First-principles data

formula & system & method & remark & result \\
\hline
gaseous B(NH2)3 & name: triaminoborane & CCSD(T)//ωB97X-D3(BJ) & - & first vertical ionization energy 9.21 eV \\
gaseous GaH2(SiMe3) & name: dihydrido(trimethylsilyl)gallium & PBE0-D3(BJ)//ωB97X-D3(BJ) & not checked against measurements & first vertical ionization energy 8.67 eV; adiabatic IE 7.80 eV; electron affinity (vertical) 0.41 eV; adiabatic electron affinity Eea 0.59 eV; vertical detachment energy (VDE) of the anion 1.07 eV \\
gaseous SiF3(NEt2) & name: (diethylamino)trifluorosilane & r2SCAN-D4//ωB97X-D3(BJ) & not checked against measurements & first vertical ionization energy 8.91 eV; adiabatic IE 8.37 eV \\
gaseous Cu(OH)2 & name: dihydroxocopper & B2GP-PLYP-D3(BJ)//ωB97X-D3(BJ) & not checked against measurements & first vertical ionization energy 10.01 eV; adiabatic IE 9.83 eV \\
gaseous MoMeCl2 & name: dichloro(methyl)molybdenum & r2SCAN-D4//ωB97X-D3(BJ) & not checked against measurements & first vertical ionization energy 8.36 eV; adiabatic IE 8.20 eV; electron affinity (vertical) 1.32 eV; adiabatic electron affinity Eea 1.99 eV; vertical detachment energy (VDE) of the anion 2.54 eV \\
gaseous MoF5(SH) & name: pentafluoro(sulfanyl)molybdenum & ωB97M-V//ωB97X-D3(BJ) & not checked against measurements & first vertical ionization energy 11.10 eV; adiabatic ionisation energy to the rearranged cation 9.70 eV; electron affinity (vertical) 3.54 eV; adiabatic electron affinity Eea 4.31 eV; vertical detachment energy (VDE) of the anion 4.73 eV \\
gaseous Hf(SH)2 & name: bis(sulfanyl)hafnium & PBE0-D3(BJ)//ωB97X-D3(BJ) & not checked against measurements & first vertical ionization energy 7.46 eV; adiabatic IE 6.95 eV; electron affinity (vertical) 1.13 eV; adiabatic electron affinity Eea 1.20 eV; vertical detachment energy (VDE) of the anion 1.30 eV \\
gaseous ReO(OH) & name: hydroxooxorhenium & r2SCAN-D4//ωB97X-D3(BJ) & not checked against measurements & first vertical ionization energy 8.30 eV; adiabatic IE 8.26 eV; electron affinity (vertical) 1.38 eV; adiabatic electron affinity Eea 1.59 eV; vertical detachment energy (VDE) of the anion 1.87 eV \\
gaseous RuOCl & name: chlorooxoruthenium & ωB97M-V//ωB97X-D3(BJ) & not checked against measurements; a ground state's spin is unsure; lacks the spin-orbit correction & first vertical ionization energy 9.65 eV \\
gaseous In(NMe2)3 & name: tris(dimethylamido)indium & B2GP-PLYP-D3(BJ)//ωB97X-D3(BJ) & not checked against measurements & first vertical ionization energy 7.48 eV; adiabatic IE 6.99 eV; adiabatic electron affinity Eea 0.82 eV; vertical detachment energy (VDE) of the anion 1.43 eV \\
gaseous AlMe(NEt2) & name: (diethylamido)(methyl)aluminium & r2SCAN-D4//ωB97X-D3(BJ) & not checked against measurements & first vertical ionization energy 7.12 eV; adiabatic IE 5.80 eV; electron affinity (vertical) 0.53 eV; adiabatic electron affinity Eea 0.87 eV; vertical detachment energy (VDE) of the anion 1.11 eV \\
gaseous Fe(OH) & name: hydroxoiron & r2SCAN-D4//ωB97X-D3(BJ) & not checked against measurements; a ground state's spin is unsure & first vertical ionization energy 7.75 eV; adiabatic IE 7.64 eV; electron affinity (vertical) 1.12 eV; adiabatic electron affinity Eea 1.19 eV \\
gaseous Ru(allyl)(CO)2 & name: (allyl)dicarbonylruthenium & B2GP-PLYP-D3(BJ)//ωB97X-D3(BJ) & not checked against measurements & first vertical ionization energy 8.61 eV; adiabatic IE 7.26 eV; electron affinity (vertical) 1.97 eV; adiabatic electron affinity Eea 2.19 eV; vertical detachment energy (VDE) of the anion 2.30 eV \\
gaseous SiH2(NMe2) & name: (dimethylamido)dihydridosilicon & B2GP-PLYP-D3(BJ)//ωB97X-D3(BJ) & not checked against measurements & first vertical ionization energy 6.97 eV; adiabatic IE 6.19 eV; electron affinity (vertical) 0.26 eV; adiabatic electron affinity Eea 0.98 eV; vertical detachment energy (VDE) of the anion 1.80 eV \\
gaseous Rh(C5Me5)(cod) & name: (1,5-cyclooctadiene)(pentamethylcyclopentadienyl)rhodium & B2GP-PLYP-D3(BJ)//ωB97X-D3(BJ) & not checked against measurements & first vertical ionization energy 6.42 eV; adiabatic IE 6.13 eV \\
gaseous RuI4 & name: ruthenium tetraiodide & ωB97M-V//ωB97X-D3(BJ) & not checked against measurements; unsure, as CCSD(T) disagrees & first vertical ionization energy 8.54 eV \\
gaseous MnO & name: manganese monoxide & CCSD(T)//ωB97X-D3(BJ) & - & first vertical ionization energy 8.80 eV \\
gaseous Si(O)H2 & name: dihydridooxosilicon & r2SCAN-D4//ωB97X-D3(BJ) & this method's mean absolute error is over its lab check's limit & first vertical ionization energy 10.70 eV \\
gaseous AlCl2(NH3) & name: amminedichloroaluminium & ωB97M-V//ωB97X-D3(BJ) & not checked against measurements & first vertical ionization energy 7.21 eV; adiabatic IE 5.99 eV; electron affinity (vertical) 0.87 eV; electron affinity (adiabatic, anion in loosely held pieces) 1.55 eV; negative-ion vertical detachment energy (ion made up of loosely held fragments) 3.17 eV \\
gaseous Cp & name: cyclopentadienyl radical & CCSD(T)//ωB97X-D3(BJ) & not checked against measurements & first vertical ionization energy 8.53 eV; electron affinity (vertical) 1.63 eV; vertical detachment energy (VDE) of the anion 2.00 eV \\
gaseous AlMe2(tBu) & name: (tert-butyl)dimethylaluminium & CCSD(T)//ωB97X-D3(BJ) & - & first vertical ionization energy 8.63 eV; adiabatic IE 7.78 eV \\
gaseous SiF(OMe)3 & name: fluorotrimethoxysilane & PBE0-D3(BJ)//ωB97X-D3(BJ) & not checked against measurements & first vertical ionization energy 10.40 eV; adiabatic IE 9.74 eV \\
gaseous WCl5(AsH3) & name: (arsine)pentachlorotungsten & r2SCAN-D4//ωB97X-D3(BJ) & not checked against measurements & first vertical ionization energy 7.96 eV; adiabatic IE 7.83 eV; electron affinity (vertical) 2.79 eV; adiabatic electron affinity Eea 3.12 eV; vertical detachment energy (VDE) of the anion 3.28 eV \\
gaseous GeCl2 & name: germanium dichloride & PBE0-D3(BJ)//ωB97X-D3(BJ) & - & first vertical ionization energy 10.35 eV \\
gaseous Cr(acac)3 & name: tris(acetylacetonato)chromium & ωB97M-V//ωB97X-D3(BJ) & not checked against measurements; spin-contaminated & first vertical ionization energy 7.92 eV; electron affinity (vertical) 0.02 eV \\
gaseous BMe(OH) & name: hydroxo(methyl)boron & ωB97M-V//ωB97X-D3(BJ) & not checked against measurements & first vertical ionization energy 7.58 eV; adiabatic IE 6.03 eV; adiabatic electron affinity Eea 0.19 eV; vertical detachment energy (VDE) of the anion 0.43 eV \\
gaseous GeF4 & name: germanium tetrafluoride & ωB97M-V//ωB97X-D3(BJ) & unsure, as CCSD(T) disagrees & first vertical ionization energy 15.74 eV \\
gaseous GeClI & name: chloroiodogermylene & r2SCAN-D4//ωB97X-D3(BJ) & this method's mean absolute error is over its lab check's limit & first vertical ionization energy 9.40 eV \\
gaseous PdO & name: palladium monoxide & ωB97M-V//ωB97X-D3(BJ) & not checked against measurements & first vertical ionization energy 8.93 eV; adiabatic IE 8.90 eV \\
gaseous GeH2(OMe) & name: dihydrido(methoxo)germanium & ωB97M-V//ωB97X-D3(BJ) & not checked against measurements & first vertical ionization energy 8.28 eV; adiabatic IE 7.25 eV; electron affinity (vertical) 1.03 eV; adiabatic electron affinity Eea 1.86 eV; vertical detachment energy (VDE) of the anion 2.55 eV \\
gaseous SeH(OtBu) & name: (tert-butoxo)hydridoselenium & B2GP-PLYP-D3(BJ)//ωB97X-D3(BJ) & not checked against measurements & first vertical ionization energy 8.77 eV; adiabatic electron affinity Eea 0.61 eV; vertical detachment energy (VDE) of the anion 2.44 eV \\
gaseous MnCl & name: manganese monochloride & r2SCAN-D4//ωB97X-D3(BJ) & not checked against measurements & first vertical ionization energy 8.10 eV; adiabatic IE 7.93 eV; electron affinity (vertical) 1.08 eV; adiabatic electron affinity Eea 1.11 eV; vertical detachment energy (VDE) of the anion 1.22 eV \\